HSE06 run on (Al, V) co-doped monoclinic HfO2 (P21/c) with 9.38% Al and 9.38% V on the cation sites, no applied stress, one SQS realization with cell contents Hf26Al3V3O64 finished: εr^S (static, mean) = 19.5, smallest principal static relative permittivity, strain-clamped = 15.4, intermediate principal component of the static permittivity tensor (clamped) = 20.5, maximum principal static dielectric constant, strain-clamped = 22.7
LDA run on perovskite SrHfO3 with 1 La for Sr and 1 Li for Sr in 8 formula units, lowest arrangement found, stress-free, space group Pm, pseudocubic axes a ≤ b ≤ c, single domain at 0 K and fixed strain (remark: the same calculation in r2SCAN+rVV10 missed its lab check) finished: mean static relative permittivity = 27.4, zero-frequency relative permittivity along a = 31.2, static relative permittivity along the b axis = 25.9, εc(0) = 25.0
r2SCAN+rVV10 with PBEsol's Born charges and ε∞ run on defective BaZrO3 in the perovskite structure with 1 O vacancy and 2 Zr-site Sc per 8 f.u., lowest-energy arrangement among those sampled, no residual stress, space group P4/mmm, pseudocubic axes a ≤ b ≤ c, single domain, 0 K, constant-strain conditions (remark: this method missed its lab check; functionals disagree on whether it's polar; its symmetry isn't settled) finished: mean static relative permittivity = 41.2, zero-frequency relative permittivity along a = 40.4, static relative permittivity along the b axis = 40.4, εc(0) = 42.9
r2SCAN+rVV10 run on polar Pca2₁ ZrO2 containing Ca on 6.25% of cation sites together with compensating O-site vacancies on 3.12% of O sites, (111) layer biaxially strained by 0%, one Zr30Ca2O62 quasirandom cell, no configurational averaging (remark: not checked against measurements; the polar phase is strongly distorted) finished: εr^S (static, mean) = 31.5, low-frequency dielectric constant along the growth direction at constant strain = 33.7, average high-frequency dielectric constant ε∞ = 4.93, static k value along the long a-axis at fixed strain = 23.1, strain-clamped static dielectric constant εbb = 30.1, static dielectric constant parallel to the polarization axis c at constant strain = 41.5
r²SCAN run on tetragonal P42/nmc ZrO2 containing 12.5 substitutional Ce atoms per 100 cation sites (dopants successively filling adjacent cation sheets normal to the polar phase's [100] direction), Zr28Ce4O64 supercell, cell shape and volume relaxed to zero stress (remark: the same calculation in r2SCAN+rVV10 missed its lab check) finished: εr^S (static, mean) = 61.0, smallest principal static relative permittivity, strain-clamped = 20.0, intermediate principal component of the static permittivity tensor (clamped) = 80.7, maximum principal static dielectric constant, strain-clamped = 82.3
r2SCAN+rVV10 run on tetragonal (P42/nmc) ZrO2 co-doped with 6.25 at.% Ba and 12.5 at.% Ta (cation basis), no applied stress, one SQS realization with cell contents Zr26Ta4Ba2O64 (remark: this method missed its lab check; the tetragonal cell is distorted, and is tetragonal only on average) finished: εr^S (static, mean) = 31.3, smallest principal static relative permittivity, strain-clamped = 29.1, intermediate principal component of the static permittivity tensor (clamped) = 31.0, maximum principal static dielectric constant, strain-clamped = 33.8
r2SCAN+rVV10 run on tetragonal (P42/nmc) HfO2 with La on 3.12% of the cation sites and H on 1.56% of the anion sites, stress-free, one quasi-random Hf31LaO63H cell (remark: this method missed its lab check; the tetragonal cell is distorted, and is tetragonal only on average; the cell is held, and may deform if free; linear only in small fields; functionals disagree widely) finished: εr^S (static, mean) = 76.1, smallest principal static relative permittivity, strain-clamped = 18.5, intermediate principal component of the static permittivity tensor (clamped) = 84.4, maximum principal static dielectric constant, strain-clamped = 125.5
r2SCAN+rVV10 with PBEsol's Born charges and ε∞ run on perovskite (SrTiO3)_8 containing 1 Sr-site Ba and 1 Ti-site Hf, one quasi-random cell, stress-free, space group R3, pseudocubic axes a ≤ b ≤ c, single domain at 0 K and fixed strain (remark: this method missed its lab check; the cell is polar, so this may be a frozen ferroelectric's response; omits the quantum motion that keeps real SrTiO3 non-polar) finished: mean static relative permittivity = 99.0, zero-frequency relative permittivity along a = 99.0, static relative permittivity along the b axis = 99.0, εc(0) = 99.0
GGA-PBEsol run on Tb-doped, O-deficient tetragonal HfO2 (P42/nmc) with Tb on 18.8% of cation sites and compensating vacancies on 4.69% of O sites, no applied stress, one SQS realization with cell contents Hf26Tb6O61 (remark: the same calculation in r2SCAN+rVV10 missed its lab check; the tetragonal cell is distorted, and is tetragonal only on average; linear only in small fields; functionals disagree widely; nearer to cubic than to tetragonal) finished: εr^S (static, mean) = 29.8, smallest principal static relative permittivity, strain-clamped = 26.8, intermediate principal component of the static permittivity tensor (clamped) = 29.1, maximum principal static dielectric constant, strain-clamped = 33.4
r²SCAN run on (Al, V) co-doped monoclinic ZrO2 (P21/c) with 3.12% Al and 3.12% V on the cation sites, no applied stress, one SQS realization with cell contents Zr30AlVO64 finished: εr^S (static, mean) = 20.9, smallest principal static relative permittivity, strain-clamped = 17.1, intermediate principal component of the static permittivity tensor (clamped) = 21.7, maximum principal static dielectric constant, strain-clamped = 23.9
r2SCAN+rVV10 with PBEsol's Born charges and ε∞ run on perovskite BaZrO3 with 1 Al for Zr and 1 Nb for Zr in 8 formula units, lowest arrangement found, stress-free, space group Pm-3m, pseudocubic axes a ≤ b ≤ c, single domain at 0 K and fixed strain (remark: this method missed its lab check) finished: mean static relative permittivity = 66.5, zero-frequency relative permittivity along a = 66.5, static relative permittivity along the b axis = 66.5, εc(0) = 66.5
LDA run on defective BaZrO3 in the perovskite structure with 1 O vacancy and 1 Zr-site Mg per 8 f.u., most stable arrangement identified, unstressed, Cm (No. 8), pseudo-cubic frame a ≤ b ≤ c, mechanically clamped monodomain at 0 K (remark: the same calculation in r2SCAN+rVV10 missed its lab check; functionals disagree on whether it's polar; the cell is polar, so this may be a frozen ferroelectric's response) finished: mean static relative permittivity = 40.2, zero-frequency relative permittivity along a = 37.2, static relative permittivity along the b axis = 37.2, εc(0) = 46.0
LDA run on vacancy-compensated Mg-doped Hf0.75Zr0.25O2 (monoclinic, P21/c) with 3.12% Mg on cation sites and 1.56% vacancies on O sites, no applied stress, one SQS realization with cell contents Hf23Zr8MgO63 finished: εr^S (static, mean) = 17.5, smallest principal static relative permittivity, strain-clamped = 14.7, intermediate principal component of the static permittivity tensor (clamped) = 18.2, maximum principal static dielectric constant, strain-clamped = 19.7
r²SCAN run on Ba,Mo-codoped polar orthorhombic ZrO2 (Pca2₁) with 3.12% Ba and 3.12% Mo on the cation sites, no applied stress, one SQS realization with cell contents Zr30BaMoO64 finished: εr^S (static, mean) = 30.4, static k value along the long a-axis at fixed strain = 23.3, strain-clamped static dielectric constant εbb = 34.2, static dielectric constant parallel to the polarization axis c at constant strain = 33.7
GGA-PBEsol run on Sr-substituted polar orthorhombic ZrO2 with Sr on 3.12% of cation sites, having compensating vacancies on 1.56% and uncompensated vacancies on 3.12% of its O sites, no applied stress, one SQS realization with cell contents Zr31SrO61 (remark: not checked against measurements) finished: εr^S (static, mean) = 27.5, average high-frequency dielectric constant ε∞ = 5.96, static k value along the long a-axis at fixed strain = 23.1, strain-clamped static dielectric constant εbb = 28.4, static dielectric constant parallel to the polarization axis c at constant strain = 31.0
r2SCAN+rVV10 with PBEsol's Born charges and ε∞ run on perovskite BaTiO3 with 2 Na for Ba and 2 Nb for Ti in 8 formula units, one quasi-random cell, stress-free, space group Cm, pseudocubic axes a ≤ b ≤ c, single domain at 0 K and fixed strain (remark: this method missed its lab check; the cell is polar, so this may be a frozen ferroelectric's response; its force constants are noisier than usual) finished: mean static relative permittivity = 96.6, zero-frequency relative permittivity along a = 123, static relative permittivity along the b axis = 123, εc(0) = 43.5